Simulation summary

Calculations on MoTa2W3 (Amm2) with PBEsol yield an average volume per atom of 16 Å^3/atom.

Calculations on Ti2Zr3S4Se6 (P3m1) with r2SCAN+rVV10 yield a bulk modulus K of 37 GPa.

With HSEsol+SOC, we obtain for Ba2O6SeZn (Fm-3m) a calculated lowest direct bandgap of 1.357 eV.

With PET-OMat-S (machine-learned potential), we obtain for In4P2AsSb (P3m1) (remark: without LO-TO splitting) a highest optical phonon frequency at Γ of 294 cm-1.